DFT results

## dehydrated a-SiO2 (strained, exposed Si sites, 1.4 free OH nm⁻²), C atom (in C3H8N; bonded to 3 H and N; one of 2 alike) of reacted Hf(NEtMe)4 (split into C6H16HfN2 (on O and Si) and 2 × C3H8N (on Si)), areal coverage of 0.69 per square nanometer
PBEsol ΔSCF on r2SCAN+rVV10 geometries results
remark: its lab check passed, but had no case like this; one small patch, and a learned potential made the glass; the surface is metastable, as it has a lower form; other products may be lower
C 1s binding energy (referenced to the vacuum level of the adsorbate-free surface, calibrated to one measured line): 290.85 eV